Calculated properties

Calculations on orthorhombic Ta3MoRu4Au4 (Imm2, no. 44) with MACE-MPA-0 (machine-learned potential) yield a shear modulus (VRH average) of 51.41 GPa, a VRH Young's modulus of 141.7 GPa, a Γ-point frequency of the computational cell's topmost phonon branch of 169.2 cm⁻¹, a Poisson's ratio (Voigt–Reuss–Hill average) of 0.378, a polycrystalline longitudinal elastic wave velocity v_l of 4.114 km s⁻¹ and a transverse elastic wave velocity in the polycrystal of 1.820 km s⁻¹. With DFT-HSE06, we obtain for rhombohedral SiGe (R-3m, no. 166) (under biaxial strain of +0.75% in the (0001) plane) a calculated bandgap energy of 1.02 eV. Measurements on Si0.5Ge0.5 (alloy, amorphous) find an optical gap of 1.43 eV (film, hydrogenated a-Si,Ge:H, about 50 at.% Ge, magnetron sputtered, Tauc plot). With DFT-PBEsol, we obtain for hexagonal Fe3GaSi2 (P6/mmm, no. 191) a magnetization M of 0.00 μ_B/atom. With LAK, we obtain for tetragonal Ge3Si (P-4m2, no. 115) (under 4 GPa pressure) a hole conductivity effective mass (directional harmonic mean) of 0.152 m_0. With DFT-r2SCAN, we obtain for trigonal RbGeO6I (P312, no. 149) a calculated bandgap energy of 3.45 eV. With DFT-r2SCAN, we obtain for rhombohedral TiW4 (R-3m, no. 166) (in the unit cell of TiTa4) (remark: without LO-TO splitting) a highest Γ-point phonon frequency of 238 cm⁻¹. Calculations on tetragonal CoAuSn4 (P4/mmm, no. 123) with DFT-HSE06 yield an elastic modulus C33 of 120.9 GPa, an elastic modulus C44 of 16.14 GPa, a Poisson's ratio (Voigt–Reuss–Hill average) of 0.378, a polycrystalline longitudinal elastic wave velocity v_l of 3.566 km s⁻¹, a transverse elastic wave velocity in the polycrystal of 1.581 km s⁻¹ and a Debye temperature from elastic wave velocities of 189.7 K. Calculations on triclinic Li6Cl2I3Br (P1, no. 1) with DFT-PBEsol yield a hole conductivity effective mass (directional harmonic mean) of 1.113 m_0, a shear modulus (VRH average) of 6.14 GPa, a VRH Young's modulus of 16.67 GPa, a Γ-point frequency of the computational cell's topmost phonon branch of 371.1 cm⁻¹, an alloy formation enthalpy from the Imm2 parent compounds Li3ClI2 and Li3ClBr2 of 2.560 meV per atom and a Poisson's ratio (Voigt–Reuss–Hill average) of 0.357. With DFT-HSE06, we obtain for orthorhombic Sc3AlN4 (Cmmm, no. 65) a cell volume per atom of 10.6 Å^3/atom. With DFT-r2SCAN, we obtain for Nb3Fe3Ni3In2Ga (Imm2) an In–neighbour distance averaged over the 8 closest atoms of 2.683 Å. Calculations on monoclinic HfTiSe4 (C2/m, no. 12) (in the unit cell of HfSnSe4) with DFT (LDA) yield a calculated bandgap energy of 0.00 eV. With optPBE-vdW, we obtain for cubic LiTiRuSb (F-43m, no. 216) a cell volume per atom of 15.6 Å^3/atom. With DFT-PBEsol, we obtain for triclinic BaPtSe6 (P-1, no. 2) a transverse elastic wave velocity in the polycrystal of 1.388 km s⁻¹ and a Debye temperature from elastic wave velocities of 145.4 K. Calculations on trigonal SnPtS2Se2 (P-3m1, no. 164) (under biaxial strain of -1% in the (0001) plane) with DFT (LDA) yield a calculated bandgap energy of 0.18 eV. With DFT-PBEsol, we obtain for CaSc2Se4 (I422) (on the lattice of CaAl2Se4) (remark: doubtful) an ε_s of 16.9. Calculations on rhombohedral PbHg3ZnTe5 (R3m, no. 160) with SOGGA11 yield a hole conductivity effective mass (directional harmonic mean) of 0.643 m_0.